Calculated properties

- Y2Ag2TeSSe2 (Cm): PBEsol (remark: doubtful) ε∞ (isotropic average) 10.18, zero-frequency electronic refractive index (directional average) 3.191
- SnSe2 (I4/mcm): r2SCAN lowest zone-center optical phonon frequency (negative if imaginary) -52.52 cm^-1
- MgHg2S3 (Cc): B3PW91 calculated lowest direct bandgap 1.909 eV
- W3Ru (Immm): PET-OMat-S (machine-learned potential) volume 15.7 Å³/atom
- AgCN (P6mm): sX-LDA C44 -2.69 GPa
- Ag2AuTlTiSe4 (P-42m): MACE-MPA-0 (machine-learned potential) (remark: without LO-TO splitting) highest-frequency Γ mode without LO–TO splitting 265 cm^-1
- Ga3Al2As4Sb (R3m): PET-OMat-S (machine-learned potential) (remark: without LO-TO splitting) highest-frequency Γ mode without LO–TO splitting 357 cm^-1
- LaCu4In (F-43m), +1% biaxial strain in the (001) plane: r2SCAN E(ε) − E(0) 1.297 meV/atom, mean in-plane stress σ∥ (positive = tensile) 1.228 GPa